Q³ α-cristobalite SiO$_{2}$(101) surface (4.9 SiOH nm⁻²), band of the Si-O stretch of OH bonded to Hf and Si (one mode per cell) at the reacting site before the step O-HfI3* + H → O-HfI2* + HI (earlier: HfI4 binds at O-H and loses I as HI), A$_{cell}$ = 1.6 nm²
functional: GGA-PBEsol
remark: not checked against measurements; less sure, as it couples to atoms that were held; rough, from few k-points
sum of the two in-plane components of the infrared intensity per cell: 400 km/mol